First-principles data

At the DFT-PBEsol level, the (10-10) surface of Ca6NiAs2 in P-62m (20.4 Å film) shows a WF of 2.53 eV.
According to r2SCAN+rVV10, the (100) surface of HfTiV2O8 in Cmmm (9.7 Å film) has a WF of 6.36 eV.
According to DFT-PBEsol, the (001) La3Au2Si4 surface in C2/m, no. 12 (t_film = 8.3 Å) has a WF of 3.94 eV.
According to BEEF-vdW, a (110) film of Hf3RuPd2 (about 9 Å thick, with Pt for the outermost Pd) has a WF of 4.22 eV.